First-principles data

PET-OMat-S+D3(BJ) (machine-learned potential) run on CZTS (Cu2ZnSnS4) (Pm) finished: ΔE vs. Pmn21 order = 37.44 meV per atom
HSE03 run on pyrochlore scandium disilicate (Fd-3m), +4.5% [001]/[110] shear strain finished: calculated minimum direct band gap = 5.392 eV